Simulation summary

Compound & Space group & System & Theory & Specific surface energy [J m⁻²] \\
\hline
Zr$_{6}$SiSb$_{2}$ (10$\bar{1}$0) surface & P$\bar{6}$2m & 6.5 Å thick layer & r2SCAN & 1.54 \\